First-principles data

a-InGaZnO$_4$ obtained at a quenching rate of 3 K ps⁻¹, Ga atom (bonded to 4 O; 3.80 Å from the defect) at interstitial H (charge +1; as a hydroxyl; nearest metals Ga at 2.3 Å, Ga at 2.6 Å, In at 2.8 Å, In at 3.1 Å and In at 3.1 Å); r²SCAN (remark: not checked against measurements; a learned potential made the glass; without the cell's charged background, about 0.2 eV higher per unit of positive charge; with the core hole its sign may differ); ΔE$_B$(Ga 1s, initial state) with respect to the pristine-film Ga average: -0.17 eV; initial-state ΔBE(Ga 1s) vs. the same atom without the defect: -0.01 eV